Calculated properties

A dilute Pt dopant in hexagonal Pd2Si was studied in DFT (r2SCAN) (remark: it replaces Pd), where its relaxation volume ΔV_rel equals 0.7 Å³ per solute atom.
Within DFT (r2SCAN), a dilute P dopant in tetragonal BaTiCuAs2 (I-4m2, no. 119) (remark: it replaces As) is found to have a relaxation volume ΔV_rel of -3.4 Å³ per solute atom.